First-principles data

ordered CaNi$_{2}$As$_{1.5}$P$_{0.5}$ (No. 115) / DFT (r2SCAN) / interband ε2 (0.5 eV) 58 / interband ε2 (0.75 eV) 44 / interband ε2 (1 eV) 32 / interband ε2 (1.25 eV) 23 / interband ε2 (1.5 eV) 15 / interband ε2 (2 eV) 9.1
PdAu$_{3}$I$_{8}$ (No. 12) / r2SCAN+rVV10 / volume 34.5 Å³/atom
NaY(NH$_{2}$)$_{4}$ (No. 9) / DFT (r2SCAN) / nearest neighbours (N–H) 1.02 Å / nearest neighbours (Y–N) 2.35 Å / nearest neighbours (Na–N) 2.49 Å
ScPtGe (No. 189) / DFT (r2SCAN) / resistivity times mean free path along worst axis 59.1 ×10⁻¹⁶ Ω m²
Ca$_{8}$Au$_{3}$As$_{2}$ (No. 65) / DFT (r2SCAN) / electrons per atom (filled shells, Au 5d) 9.8 / band centre from the Fermi level (filled shells, Au 5d) -4.78 eV / electrons per atom (filled shells, As 4s) 1.8 / band centre from the Fermi level (filled shells, As 4s) -10.77 eV / electrons per atom (filled shells, As 4p) 5.0 / band centre from the Fermi level (filled shells, As 4p) -2.69 eV
double perovskite Sm$_{2}$CoMnO$_{6}$ / r2SCAN+U / mean Bader charge (Sm) 2.21 e / mean Bader charge (Co) 1.41 e / mean Bader charge (Mn) 1.97 e / mean Bader charge (O) -1.30 e
Ti$_{2}$Ni$_{9}$Zn (No. 123) / DFT (r2SCAN) / net magnetic moment 0.11 μB/atom
Ti$_{3}$Ni$_{4}$Si$_{4}$ (No. 71) / DFT (r2SCAN) / absorption of a small sphere in water (400 to 700 nm) 14 μm²/μm³ / absorption of a small sphere in water (700 to 1350 nm) 4.6 μm²/μm³